- H2 adsorbed on Al-terminated Al3Ti(110) precovered with 11.4 Cl per nm², supercell area of 1.4 nm²: rev-vdW-DF2 (remark: the surface itself rearranges; an adsorbed state may be short-lived; the layer has a lower arrangement that the search missed; may include a further rebuilding of the surface) adsorbate H–H bond length 0.75 Å
- H2 adsorbed on Si-terminated MnP-type RhSi(011) (axes b < a < c) precovered with 12.6 Si per nm², supercell area of 1.58 nm²: rev-vdW-DF2 (remark: the search may have missed a lower arrangement of the layer) adsorbate H–H bond length 0.75 Å